Task: estimate the r2SCAN result for Ni1 Ru1 Y2 (space group Fm-3m, #225).
Answer: average volume per atom 19.4 A^3/atom

Task: estimate the r2SCAN result for Al2 As2 Ga1 Sb1 (space group Imm2, #44).
Answer: average volume per atom 24.8 A^3/atom

Task: estimate the BEEF-vdW result for MoSi2-type HfPd2.
Answer: average volume per atom 17.4 A^3/atom

Q: What does MACE-MPA-0 (machine-learned potential) give for Y2Ti2Ga2B (space group C2/m)?
A: The average volume per atom is 20.0 A^3/atom.

Task: estimate the PBEsol result for Hg1 Te2 Zn1 (space group Pmn21, #31).
Answer: average volume per atom 31.0 A^3/atom

Task: estimate the PET-MAD-S 1.6 (machine-learned potential) result for Sr2HfS4 (space group Pbam).
Answer: average volume per atom 25.0 A^3/atom

Task: estimate the AM05 result for SrCaTa2N2O4 (space group Pm).
Answer: average volume per atom 12.9 A^3/atom

Q: What does MACE-MPA-0 (machine-learned potential) give for Ge1 Ni1 Rh1 Si3 (space group Pm, #6)?
A: The average volume per atom is 15.1 A^3/atom.